compound  space group  system  functional  remark  electron effective mass [m_e]  experiment
Tl₃AsS₃  R3m, no. 160  +1% isotropic strain within the (112̄0) plane  PBEsol  -  0.33  -
LaLuSc₂O₆  P3̄m1, no. 164  +1% isotropic strain within the (0001) plane  r2SCAN  -  0.96  -
Ga₂AlP₃  Imm2, no. 44  -  LDA  doubtful  0.36  -
B1 CaO  -  at p = 0.5 GPa  PW91  -  0.58  CaO (phase not stated) at ambient pressure: electron mass 0.5 m_e (700 K, Hall mobility)
Pb3Zn2S3Se2  Cm  -  mBJ  -  0.55  -
GaScO₃  R3c, no. 161  -1.6% uniaxial strain parallel to [112̄0]  PBE  -  0.47  -
cristobalite-type BPO₄  -  -  PBEsol  -  0.58  -
Ga3AlN4  P3m1  +1.6% uniaxial strain along [0001]  PBEsol+D3  -  0.20  -
Na₃LiNb₄O₁₂  C2, no. 5  +1.5% isotropic strain within the (001) plane  r²SCAN+D3(BJ)-ATM  -  3.34  -
rhombohedral WS₂  -  +2% uniaxial strain parallel to [0001]  GFN1-xTB (tight binding)  doubtful  0.61  -
Cd₂Zn₂S₃Se  P3m1, no. 156  +3.6% uniaxial strain parallel to [11̄00]  PBE+D3  -  0.13  -
Al₄P₃As  Pm, no. 6  -  WC  doubtful  0.32  -